Computed values

| Formula | Symmetry | expt. | Theory | Result |
|---|---|---|---|---|
| MgNi2F6 | No. 136 | - | HSE | computed minimum direct band gap 6.53 eV |
| CuZn2AlSe4 | I-42m | - | HSE | computed minimum direct band gap 2.24 eV |
| Ga4Al2O9 | No. 165 | - | HSE | computed minimum direct band gap 5.70 eV |
| barium selenite | No. 11 | - | HSE | computed minimum direct band gap 5.36 eV; computed band gap including spin-orbit coupling 5.36 eV; D_calc 4.96 g/cm^3; formation energy ΔEcp relative to the most competing phases -127 meV atom⁻¹ |
| ordered ZnTe0.5S0.5 | No. 8 | - | HSE | computed minimum direct band gap 2.10 eV |
| CrTiBr6 | No. 163 | - | HSE | computed minimum direct band gap 2.14 eV |
| 3C-silicon carbide | - | smallest direct gap 6.0 eV (cubic, 300 K) | HSE | computed minimum direct band gap 5.72 eV |
| anti-K2NiF4-type Ca4Bi2O | - | - | HSE | computed minimum direct band gap 1.76 eV |